Simulation summary

formula	symmetry	case	method	remark	defect formation energy [eV]
Hg3Zn3Se2Te4	Cm	neutral missing Se atom (v_Se) (site 1 of 2), 36-atom supercell, elemental reference states	DFT-LDA	doubtful: it includes the strain energy of another functional's geometry	2.1
Zr2Pd2Ag2InAl	P-4m2	neutral missing In atom (v_In), 32-atom supercell, elemental reference states	r2SCAN+SOC	doubtful: it includes the strain energy of another functional's geometry	2.8
BeHg3Te4	P-43m	neutral Hg vacancy, 32-atom cell, from the pure elements	DFT (PBEsol)	doubtful	1.2
LiBaBi	P4/nmm	neutral Bi vacancy, 24-atom cell, from the pure elements	HSE06 hybrid DFT	doubtful: it includes the strain energy of another functional's geometry	3.7
Al3B2As5	I-4m2	neutral missing Al atom (v_Al) (site 1 of 2), 50-atom supercell, elemental reference states	r2SCAN meta-GGA	-	2.7
Ba2VN3	Cmcm	neutral missing vanadium atom (Va_V), 36-atom supercell, elemental reference states	r2SCAN+rVV10	-	11.8
CsK3Au2Sb2	Pm	neutral missing Cs atom (v_Cs), 32-atom supercell, elemental reference states	DFT (PBEsol)	-	1.4
Ba3CaSe4	P4/mmm	neutral missing Se atom (v_Se) (next to 2 Ba and 4 Ca), 32-atom supercell, elemental reference states	SevenNet-l3i5 (machine-learned potential)	-	2.5
V2Mn3Ru3	R3m	neutral missing Ru atom (Va_Ru) (site 2 of 3), 32-atom supercell, elemental reference states	r2SCAN+rVV10	doubtful	2.1
Cd2HgS3	Cm	neutral Hg vacancy (site 2 of 2), 36-atom cell, from the pure elements	DFT-LDA	doubtful: it includes the strain energy of another functional's geometry	3.1
BaPdGe2	R-3m	neutral Ge vacancy, 52-atom cell, from the pure elements	DFT (PBEsol)	-	1.5
Y6ScAlN8	P2/m	neutral Sc-on-Y antisite defect (Sc_Y) (site 1 of 4), 32-atom supercell, elemental reference states	r2SCAN+D3(BJ)-ATM	-	-0.4